crystal & symmetry & system & theory & remark & conduction-band effective mass [m_e] \\
\hline
InGa5As3P3 & P3m1 & - & r2SCAN & - & 0.18 \\
MgCd$_5$S$_6$ & P31m & +3% axial strain along [0001] at fixed cross-section & GLLB-SC & - & 0.20 \\
BeZnSeTe & P3m1 & +1.5% biaxial strain parallel to (0001) & RPBE & - & 0.23 \\
Cd$_2$SnGeO$_6$ & R3 & - & PBEsol & - & 0.16 \\
AlGaP$_2$ & P3m1 & - & r²SCAN+D3(BJ)-ATM & - & 0.29 \\
TiWO$_5$ & Pm & - & r²SCAN+rVV10 & doubtful & 0.75 \\
Cd$_6$SeTe$_5$ & Cm & - & PBE+D3 & - & 0.06 \\
Sc4PO4Cl & C2/m & - & PBE & doubtful & 0.95 \\
Ag$_2$PbO$_2$ & C2/c & -4.5% biaxial strain parallel to (001) & r2SCAN & - & 0.47 \\
AsAl$_2$BN$_4$ & Pm & - & PBE & - & 0.97 \\
Sn2Ge2SeTe3 & Cm & -1.6% uniaxial strain along [001] & AM05 & - & 0.28 \\
SnGe$_3$O$_8$ & Immm & - & PBE & - & 0.21 \\
CdSnO$_3$ & R32 & +1.6% biaxial strain parallel to (11-20) & PBE & - & 0.14 \\
PbSi$_2$N$_4$ & Pm & - & PBEsol & - & 0.33 \\
BiSbO$_4$ & Cmmm & +1.6% biaxial strain parallel to (001) & rev-vdW-DF2 & doubtful & 0.36 \\
Mg2Pd3O8 & P63mc & +2.25% shear strain between [1-100] and [0001] & r²SCAN+rVV10 & doubtful: the k-points may have missed a band edge, or a crossing of bands & 1.44 \\
Cs4HgNi3F12 & R-3m & - & r2SCAN & doubtful & 0.73 \\
In2PAs & Ima2 & - & r2SCAN & - & 0.04 \\
SnZnSi$_2$O$_6$ & C2/c & +0.75% biaxial strain parallel to (100) & rSCAN & - & 1.15 \\
Sr2Nb2O7 & Cmc21 & - & PBEsol & - & 0.90 \\
BAlN2 & P-4m2 & -1.5% biaxial strain in the (001) plane & PBEsol & doubtful & 0.42 \\
anti-K2NiF4-type Sr$_4$P$_2$O & - & (001) in-plane biaxial strain of +4.5%, no out-of-plane cell relaxation & revPBE+D3(BJ) & - & 0.34 \\
YScGaN$_3$ & I4mm & - & LDA & doubtful & 0.24 \\
Cu2AlGaO4 & P-3m1 & -2.4% biaxial strain in the (10-10) plane & PBE & - & 0.57 \\
Y$_3$Sn$_6$N$_{11}$ & P4bm & - & PBEsol & - & 0.19 \\
K$_2$Se & Fm-3m & with the lattice vectors of K$_2$Te & PBE & - & 0.33 \\
Na$_3$LiS$_4$ & P-3m1 & (0001) in-plane biaxial strain of +2.4%, no out-of-plane cell relaxation & PBE & - & 0.72 \\
Cu$_2$InGaO$_4$ & P2/m & -3% axial strain along [100] at fixed cross-section & LDA & - & 0.50 \\
Pb$_4$SSe$_2$Te & Pm & - & GLLB-SC & - & 0.56 \\
BiI3-type FeCl$_3$ & - & - & LDA & doubtful & 2.50 \\
SrAl$_2$HfO$_6$ & R32 & - & PBEsol & - & 0.61 \\
ScAl$_2$BP$_4$ & P3m1 & - & r2SCAN & - & 0.22 \\